Calculations on a pair made of chlorine replacing oxygen and carbon replacing oxygen in monoclinic ZrO2 (charge -2, spin 1/2, on the O site with 4 Zr at a mean 2.21 Å and the O site with 3 Zr at a mean 2.09 Å, about C1 symmetry, nucleus: Zr with 7 O at 2.06 to 2.28 Å, 3.11 Å from the atom with the most spin) with r2SCAN on HSE06 geometries (remark: hardly checked against measurements for such a metal; much of the isotropic part may be the PAW potential's error; the isotropic part is numerically unsure by about 3 MHz; the orbital term is left out, and may be large; the isotropic part lacks core polarization; in a test radical the isotropic part was over 25% off the all-electron value) yield an isotropic component of the ⁹¹Zr hyperfine tensor of 29.0 MHz.